DFT results

* orthorhombic Th2ZrIr3Sn3 (space group Amm2): PBEsol formation energy -0.81 eV per atom
* monoclinic Al2TeS2 (space group Cc): r²SCAN+rVV10 formation energy -0.95 eV per atom